DFT results

Compound  System  Method  Remark  E_B(O 1s) − ⟨E_B(O 1s, defect-free film)⟩ [eV]
a-InGaZnO₄ (cooling rate 270 K/ps)  O atom (neighbours Zn at 1.85 Å (which has 4 O), Ga at 2.05 Å (6 O), In at 2.07 Å (6 O), Zn at 2.10 Å (6 O); H at 2.22 Å; 2.22 Å from the defect) at interstitial H (charge -1; as H on metal; nearest metals Ga at 1.5 Å, Zn at 2.5 Å, In at 2.6 Å, Zn at 2.9 Å and In at 3.3 Å)  r²SCAN ΔSCF  not checked against measurements; a learned potential made the glass; usually not the lowest form at this charge; without the cell's charged background, about 0.2 eV higher per unit of positive charge  -0.54